First-principles data

r2SCAN molecular dynamics gives the Al primary knock-on atom (PKA) in cubic AlAs (F4̄3m) (primary knock-on atom with 4 bonds to As, given 29.7 eV of kinetic energy along [-1 0.15 0.55], 46° from head-on with a bonded neighbor, aimed 1.1 Å wide of the As atom 4.6 Å ahead, one 144-atom simulation at 0 K) a number of vacant Al sites left of 1, a number of vacant As sites left of 1, a number of atoms left out of place (interstitial, shifted or on another element's site) of 3, a number of atoms that took a like atom's site of 1 and a final distance of the struck atom from its site of 5.5 Å.